First-principles data

GW (G0W0 from PBE) gives YSeH in P6̄m2 (uniaxial strain ∥ [112̄0]: +2.4%, transverse dimensions constant) a computed lowest direct band-gap energy E_dir of 2.849 eV.